DFT (r2SCAN) predicts that a slab model of the (100) surface of VW (thickness ≈ 8 Å, Zr substituted for the outermost V) has a vacuum work function of 3.81 eV. HSE03 gives BaPd4B [Pnma] a density of states N(E) averaged over approximately EF ± 0.4 eV of 0.244 states/eV per atom. SevenNet-0 (machine-learned potential) gives TiNi3Al4 [I4/mmm] a bulk modulus B0 of 153 GPa. DFT (r2SCAN) gives the (110) surface of Ti3FeIr2 [P4/mmm] (6.2 Å film) a vacuum work function of 4.27 eV. r2SCAN+SOC gives HfZrCSi [P4/mmm] a density of states N(E) averaged over approximately EF ± 0.2 eV of 0.154 states/eV per atom and an average vF of 4.560 10⁵ m/s. DD-RSH-CAM predicts that PbNb2V2O11 [R-3m] has a median optical transition energy of 8.383 eV. hybrid DFT (HSE06) predicts that the point defect Ge_{Si} (10-fold site) in Co2AuSi4 [R-3m] (substitution level 1/16) has a density of states N(E) averaged over approximately EF ± 0.4 eV of 0.305 states/eV per atom. DFT (PBEsol) predicts that a slab model of the (11-20) surface of NiAuSnSb (slab thickness of about 10 Å, indexed in the ordered cell, Sn atoms nearest the surface replaced with In) has a density of states N(E) averaged over approximately EF ± 0.2 eV of 0.553 states/eV per atom. DFT (PBEsol) gives the YLuS3 (1 1 0) surface [Cmcm] (10.7 Å thick layer) a calculated energy band gap of 0.69 eV. DFT (PBEsol) gives the W5Mo (1 0 1) surface [P4/mmm] (12.0 Å thick layer) a vacuum work function of 4.16 eV. DFT (r2SCAN) predicts that the BaZn2Sb2 (1 0 0) surface [P4/nmm] (10.1 Å thick layer) has a density of states N(E) averaged over approximately EF ± 0.2 eV of 0.341 states/eV per atom. PET-OMAD-S+D3(BJ) (machine-learned potential) predicts that Sb2ScBiSe3Te3 [Pm] has an average volume per atom of 27.0 A^3/atom. SOGGA11 gives Ba2Zn3GaSn4 [P-4m2] an average volume per atom of 27.8 A^3/atom. HSE03 gives the point defect Pd_{Cu} (site 2 of 2) in Cu3Al [I4/mmm] (doped with 16.7% palladium) a density of states N(E) averaged over approximately EF ± 0.4 eV of 0.265 states/eV per atom. PET-MAD-S 1.6 (machine-learned potential) predicts that KNaHg2Br6 [R-3] has a C44 of 2.75 GPa, a Poisson's ratio from the Hill-averaged bulk and shear moduli of 0.349, a longitudinal sound velocity vl (polycrystalline) of 1.869 km s⁻¹, a shear sound speed (polycrystalline) of 0.899 km s⁻¹ and a Debye temperature from elastic constants of 91.29 K. HISS predicts that a 2D sheet of ordered WS1.5Te0.5 [P2/m] (3-layer) (remark: doubtful) has an ionisation energy of 4.84 eV.